Simulation summary

β-Ga2O3 (C2/m), Pt on Ga's site, charge -1, on the Ga site with 6 O at 1.94 to 2.07 Å by r2SCAN meta-GGA (remark: such values missed their lab check, which had only other elements) => Ga 2p BE shift vs. defect-free bulk in the initial-state approximation (single atom 3.4 Å from the defect centre, higher-valued of 2 environments at this distance) -0.26 eV, initial-state Ga 2p BE shift vs. pristine bulk (one atom, 3.5 Å from defect center) -0.49 eV